PBEsol gives rhombohedral ZrTiN<sub>2</sub>(11-20) [R-3m, #166] (thickness t = 6.2 Å) a mean distance to the nearest neighbour of 2.038 Å, a distance between the film's outermost nuclei of 4.556 Å and a shortest distance between two atoms of 1.952 Å.

PBEsol predicts that the (1 0 0) facet of tetragonal gallium niobate (GaNbO<sub>4</sub>) [I-4m2, #119] (thickness t = 5.7 Å) has a mean distance to the nearest neighbour of 1.885 Å, a distance between the film's outermost nuclei of 4.699 Å and a shortest distance between two atoms of 1.815 Å.